| crystal | theory | ΔS‡ (298 K, 1 bar, singlet path, vs. separated reactants) [J/(mol K)] | ZPVE term in the enthalpy barrier for the singlet channel with respect to infinitely separated reactants [kJ mol⁻¹] |
|---|---|---|---|
| oxidative addition reaction RuCl₂(CO)₂ + HCl → RuHCl₃(CO)₂ in the gas phase | ωB97X-D3(BJ) | -141.4 | 2.2 |